First-principles data

* tetragonal LuCoIn5 (space group P4/mmm): r2SCAN meta-GGA formation energy from the elements -0.25 eV/atom
* SrCa3Hg2Ge2 (space group P-4m2): DFT (PBEsol) formation energy from the elements -0.64 eV/atom
* orthorhombic TaW3B4 (space group Pmm2): PET-OMAD-S (machine-learned potential) formation energy from the elements -0.54 eV/atom
* SrCuAsF (space group P4/nmm): vdW-DF2 formation energy from the elements -1.90 eV/atom
* trigonal SrCa2Bi2 (space group P-3m1): DFT-LDA formation energy from the elements -0.96 eV/atom
* cubic PbZn3S4 (space group P-43m): HSE06 hybrid DFT formation energy from the elements -0.70 eV/atom
* trigonal BaSi2: RPA@r2SCAN (remark: doubtful: it includes the strain energy of another functional's geometry) formation energy from the elements -0.38 eV/atom; vs observed: BaSi2 (Pnma): formation enthalpy = -36.6 kcal/mol (298 K)
* triclinic KNaCdSiS2Se2 (space group P1): r2SCAN+D3(BJ) formation energy from the elements -1.05 eV/atom
* rhombohedral Nb2CSb (space group R-3m): PET-OMat-S (machine-learned potential) formation energy from the elements -0.40 eV/atom
* rhombohedral AgInTe2 (space group R3m): PET-MAD-S 1.6 (machine-learned potential) formation energy from the elements -0.32 eV/atom; vs observed: AgInTe2 (I-42d): formation enthalpy = -123 kJ/mol
* cubic ScTaMo4 (space group F-43m): vdW-DF (remark: doubtful: it includes the strain energy of another functional's geometry) formation energy from the elements -0.02 eV/atom
* SrTi2N3 (space group Immm): DFT-LDA (remark: doubtful: it includes the strain energy of another functional's geometry) formation energy from the elements -1.79 eV/atom
* CuC2As3 (space group Cmcm): DFT-LDA formation energy from the elements 1.02 eV/atom
* ZrIrAuIn (space group F-43m): r2SCAN meta-GGA formation energy from the elements -0.52 eV/atom
* tetragonal PtCu2Al (space group I-4m2): DFT (PBEsol) formation energy from the elements -0.49 eV/atom
* monoclinic Mg2Ge2PBiAs2 (space group C2): MACE-MPA-0+D3(BJ) (machine-learned potential) formation energy from the elements -0.13 eV/atom
* trigonal BaLuO6Cl (space group P312): r2SCAN+D4 formation energy from the elements -1.43 eV/atom
* MoCu2Ag (space group P4/mmm): DFT-LDA (remark: doubtful: it includes the strain energy of another functional's geometry) formation energy from the elements 0.18 eV/atom
* hexagonal TiCuAg (space group P63/mmc): DFT (PBEsol) formation energy from the elements -0.02 eV/atom
* rhombohedral BiSnSbTe4 (space group R3m): rev-vdW-DF2 formation energy from the elements -0.21 eV/atom
* hexagonal KAuTe (space group P63/mmc): PET-MAD-S 1.6 (machine-learned potential) formation energy from the elements -0.78 eV/atom
* orthorhombic Zr3MoPd2Si3 (space group Amm2): HSE06 hybrid DFT formation energy from the elements -1.01 eV/atom
* rhombohedral Cd2HgO3 (space group R-3m): RPA@r2SCAN formation energy from the elements -0.96 eV/atom
* triclinic AlIn3P2AsSb (space group P1): PBEsol+D3 (remark: doubtful: it includes the strain energy of another functional's geometry) formation energy from the elements -0.21 eV/atom